Computed values

When Y2ScAlO6 (P-6m2, #187) (-0.5% biaxial strain in the (0001) plane) is calculated with MACE-MPA-0 (machine-learned potential), the strain energy Es is 0.421 meV/atom and the avg. in-plane stress (+ = tension) is -1.044 GPa. When AgInW2O8 (P2/c, #13) (-1.6% biaxial strain in the (001) plane) is calculated with MACE-MPA-0 (machine-learned potential), the strain energy Es is 2.898 meV/atom and the avg. in-plane stress (+ = tension) is -2.242 GPa. When HfTiNb2N4 (Pmm2, #25) (-0.75% biaxial strain in the (001) plane) is calculated with PET-MAD-S 1.6 (machine-learned potential), the strain energy Es is 1.729 meV/atom and the avg. in-plane stress (+ = tension) is -3.464 GPa. We ran GFN1-xTB (tight binding) on In2Ga2As3P (P3m1) (+1% biaxial strain in the (10-10) plane) and found that its strain energy Es is 1.650 meV/atom and its avg. in-plane stress (+ = tension) is 1.078 GPa.